First-principles data

A vacant Al site (Va(Al)) in luzonite-type Ga₀.₇₅Al₀.₂₅As was studied in r2SCAN with HSE06 band edges, where its transition level above valence band (+3/+1) equals 0.26 eV and its transition level below conduction band (+3/+1) equals 1.40 eV.

Within HSE06, antisite Mo on the Se sublattice (Mo(Se)) in 3R-MoSe₂ (space group No. 160) (3a site at (0, 0, 0.42)) is found to have a transition level above valence band (+1/0) of 0.10 eV, a transition level below conduction band (+1/0) of 1.31 eV, a transition level above valence band (0/-1) of 0.64 eV and a transition level below conduction band (0/-1) of 0.77 eV.